Calculated properties

compound; case; theory; remark; result
the reaction Ru(EtCp)(dmpd)* + H* → Ru(EtCp)* + Hdmpd* on Ru(0001) precovered with 5.0 H per nm²; 1.59 nm² cell, Hdmpd: 2,4-dimethyl-1,3-pentadiene, dmpd: 2,4-dimethylpentadienyl; harmonic transition-state theory on rev-vdW-DF2; "this method missed its lab check on clean surfaces' barriers; the barrier may be too high, as the path starts above the reactants' lowest state; the search may have missed a lower arrangement of the layer; the barrier may be too low, as DFT didn't follow the whole path; DFT didn't follow the whole path; may be too fast, as any rise to the separated fragments isn't counted"; "log10 of the forward rate coefficient in s⁻¹ per surface site at 200 °C, for unit coverages of the reactants 0.1; log10 of the forward rate coefficient in s⁻¹ per surface site at 300 °C, for unit coverages of the reactants 2.4; log10 of the forward rate coefficient in s⁻¹ per surface site at 400 °C, for unit coverages of the reactants 4.0"
the reaction BCl2* → BCl* + Cl* on Mo(110) precovered with 23.2 B per nm²; 1.12 nm² cell; harmonic transition-state theory on r2SCAN+rVV10//rev-vdW-DF2; the same calculation in rev-vdW-DF2 missed its lab check on clean surfaces' barriers; "lg(k_fwd/s⁻¹) at 200 °C 9.6; lg(k_fwd/s⁻¹) at 300 °C 10.1; lg(k_fwd/s⁻¹) at 400 °C 10.4; log10(k_rev/s⁻¹) at 300 °C, per site at unit coverages 3.0"